Computed values

Calculations on B2 Lu1 Ru3 (P6/mmm) with DFT (PBEsol) (remark: not checked against measurements; the lattice has imaginary phonons at 295 K in one or more functionals) yield a ballistic conductance per unit area across the (0001) plane of 0.777 ×10¹⁵ S/m², a ballistic conductance per unit area across the (10$\bar{1}$0) plane of 0.577 ×10¹⁵ S/m², a ballistic conductance per unit area across the (11$\bar{2}$0) plane of 0.576 ×10¹⁵ S/m², a ballistic conductance per unit area across the (10$\bar{1}$1) plane of 0.743 ×10¹⁵ S/m² and a ⟨G/A⟩ in the ballistic limit, averaged over all plane normals of 0.669 ×10¹⁵ S/m².

Calculations on the band of the wag of NH2 bonded to Si (mixed with the motion of the slab's own bonds; one mode per cell) at the reacting site after the step NH3(g) → NH2* + H* (at two bonded surface atoms (bare Si and bare Si)) on otherwise H-covered Si(110) (1.3 nm² cell) with r2SCAN+rVV10 (remark: the product may have lower forms) yield a contribution of the assigned motion to the band of 66 %.

With r2SCAN-D4/SMD//B3LYP-D4, we obtain for the aqueous cleavage of the Si-O bond of Si(CH2NH2)(OH)2-OSiH3 (a cluster model of a low-k film or a silane's monolayer) by acid hydrolysis with H3O⁺ (plus 3 explicit H2O, etchant conc. 1 M, proceeding associatively) (remark: this method missed its lab check; in ωB97M-V/SMD it lies below a neighboring minimum, so is no barrier from that side) a relative Gibbs free energy of TS1 (Si-O bond forming and 2 H transfers, 25 °C, separated reactants set to zero) of -7.2 kJ mol⁻¹ and a ΔG(TS2, Si–O cleavage + H transfer) vs. separated reactants at 25 °C of 2.7 kJ mol⁻¹.

With DD-RSH-CAM, we obtain for copper incorporated on the cadmium sublattice (CuCd) in zinc-blende cadmium telluride (F$\bar{4}$3m) (remark: a further charge may be stable; this method missed its lab check) a most positive stable charge of 0.00 e and a lowest charge state that is stable of -1 e.

With rev-vdW-DF2//r2SCAN+rVV10, we obtain for the reaction Mo(PhEt)2 → C16H19Mo* + H* (by C-H scission; Mo(PhEt)2 = bis(ethylbenzene)molybdenum) at a full inhibitor layer of acetic acid (bound by AcOH → C2H3O2* + ½ H2; 7.4 per nm²), less one molecule per cell, on bare W(110) (1.48 nm² cell) (remark: not checked against measurements) a reaction energy to the adsorbed products, relative to the separated reactants of 1.29 eV.

With HSE06 on r2SCAN geometries, we obtain for an O atom (neighbours Ga at 1.85 Å (which has 4 O), Ga at 1.90 Å (5 O), In at 2.09 Å (3 O); 3.79 Å from the defect) at an O vacancy holding one H (charge -1; as H on metal; the missing O was bonded to 2 In and 2 Zn; nearest metals In at 1.5 Å, In at 2.1 Å, Zn at 2.5 Å, Zn at 2.6 Å and Ga at 3.9 Å) in low-density a-InGaZnO$_{4}$ (ρ = 5.24 g/cm³) (remark: such values missed their lab check; a learned potential made the glass; metals trap two of the electrons, and in HSE06 such forms are almost never as stable as charge +1) a ¹⁷O quadrupole coupling C_Q (eQV_zz/h) of 4.24 MHz and a η (EFG) of 0.38.

With PBE0-D3(BJ) on r2SCAN+rVV10 geometries, we obtain for the reaction Si-C + H2 → Si-H + H-C of one molecule with one Si-C bond in amorphous silicon oxycarbide with 9% C and no H (modelled as Si42C10O64) (at one 1.89 Å bond picked as typical, with the attacked Si bonded to 3 O and 1 C, and the leaving C to 4 Si at angles of 107°, 114° and 117° to the bond) (remark: the same calculation in r2SCAN+rVV10 missed its lab check on reaction energies; the glass is a bond-switching model) an energy of reaction from the separated gas molecule and glass, negative when energetically favored of 1.45 eV.

Calculations on a surface O atom (bonded to 2 H and Zr; donating an H bond to S; 0.5 Å above the adsorbate-free surface's top heavy atom) beside reacted MeSH (split into CH3S (on Zr) and H (on O)) on hydroxyl-covered monoclinic ZrO$_{2}$($\bar{1}$11) with a bridging OH density of 4.5 × 10¹⁴ cm⁻² (adsorbate coverage of 0.75 per nm²) with r2SCAN+rVV10 (remark: other products may be lower) yield a smallest bonded O–H distance of 0.96 angstrom, a max. O-H bond distance of 1.03 angstrom, a length of the O–Zr bond of 2.26 angstrom and a H···S distance of the donated hydrogen bond of 1.94 angstrom.

Calculations on the HfF$_{3}$(AsH$_{3}$) + F channel of gas-phase HfF$_{4}$(AsH$_{3}$) dissociation with r2SCAN-D4//ωB97X-D3(BJ) (remark: not checked against measurements) yield a 0 K bond dissociation energy of 6.92 eV.

Calculations on the reaction O-H* + AlMe3 → O-AlMe2* + CH4 (AlMe3 = trimethylaluminium) at a full inhibitor layer of acetic acid (bound by AcOH + OH* → C2H3O2* + H2O; 3.4 per nm²), less one molecule per cell, on amorphous SiO$_{2}$ with 4.1×10¹⁴ OH/cm² (cell footprint 1.45 nm², gas pressure set to 10 Pa) with transition-state theory on r2SCAN+rVV10 (remark: not checked against measurements; one patch of a glass that a learned potential made; the slab has a lower form; with estimated vibrations) yield an E$_{a}$(from adsorbed state, 250 °C) in the Arrhenius rate law of 0.67 eV, a base-10 logarithm of the Arrhenius A factor for reaction from the adsorbed precursor state in s⁻¹ at 250 °C of 13.1, a decadic logarithm of the rate coefficient in s⁻¹ for reaction out of the adsorbed state at 250 °C of 6.6, a log10(k$_{rev}$/s⁻¹) at 250 °C of -5.0, an E$_{A}$ (Arrhenius) for volatile product desorption at 250 °C of 0.04 eV and a log10 of the pre-exponential factor for product desorption in s⁻¹ at 250 °C of 12.9.

Calculations on yttrium incorporated on the boron sublattice (YB) in cubic boron phosphide with hybrid DFT (HSE06) (remark: a charge may not be stable) yield a most positive stable charge of 2 e.

Calculations on vacancy-mediated migration of hafnium in nickel monoaluminide (Pm$\bar{3}$m) (substituting for Al, as a complex with a vacant Al site) with optB86b-vdW on r2SCAN geometries (remark: not checked against measurements; an upper bound; activation energies built on it missed their lab check) yield a 3D migration barrier of 1.95 eV and a peak energy of the highest impurity–vacancy exchange step, measured from the most strongly bound impurity–vacancy pair of 1.32 eV.

Calculations on gaseous AlFCl (name: chlorofluoroaluminium) with PBE0-D3(BJ)//ωB97X-D3(BJ) (remark: not checked against measurements) yield an IP_vert of 9.26 eV, an E(neutral) − E(anion) with both at the neutral equilibrium geometry of 1.68 eV, an adiabatic electron affinity (EA_a) of 2.09 eV and a vertical detachment energy of the anion of 2.54 eV.

Calculations on La1 Rh2 Si2 (I4/mmm) (at the r2SCAN equilibrium geometry) with r2SCAN + spin-orbit coupling + Boltzmann transport with a constant mean free path (remark: the same calculation in r2SCAN missed its lab check; a component's sign depends on the scattering that is assumed) yield an ordinary Hall coefficient for B ∥ a and ω$_{cτ}$ ≪ 1 at 295 K (R$_{H}$ < 0 for electrons) of 2.93 ×10⁻¹⁰ m³/C, an ordinary Hall resistivity per unit field ρ$_{H}$/B at 295 K for weak B along c (negative for electron-like conduction) of -4.51 ×10⁻¹⁰ m³/C and an orientationally averaged weak-field ordinary Hall coefficient at 295 K of 0.453 ×10⁻¹⁰ m³/C.

With binary-encounter-Bethe (BEB) theory on Hartree-Fock orbitals with an ωB97M-V threshold, we obtain for gaseous CF3SH (name: trifluoromethanethiol) a σ$_{max}$ (total electron-impact ionization) of 7.42 Å².

Calculations on the reaction Si2H6(g) → SiH3* + SiH3* (dissociative adsorption) at the two atoms of one dimer (bare Si and bare Si) on H-terminated Si(001)-(2×1) apart from the reaction site, with one Ga atom in the nearest equivalent top-layer site not bonded to the reaction site (hydrogen-free gallium atom, 2.36 nm² lateral cell) with HSE06-D3(BJ)//r2SCAN+rVV10 (remark: r2SCAN+rVV10 missed its lab check on barriers) yield an activation barrier from the adsorbed state of 0.69 eV, a ΔE$_{TS}$ with reactants at infinite separation as reference of -0.10 eV, a reverse reaction barrier of 2.80 eV and a ΔE‡_overall, largest rise from any state to a subsequent one of 0.69 eV.